Simulation summary

compound; symmetry; theory; result
hexagonal Mn2FeBe3 intermetallic; P63/mmc; r2SCAN; "maximum local magnetic moment 3.20 μB; spontaneous magnetization 0.00 T; magnitude of the spin polarisation of the Fermi-level density of states 0.0 %"
triclinic AgNiF6 (silver nickel fluoride); P-1; r2SCAN+U; "maximum local magnetic moment 0.55 μB; spontaneous magnetization 0.00 T; energy of the lowest non-ferromagnetic order relative to the ferromagnetic state -4 meV per magnetic atom"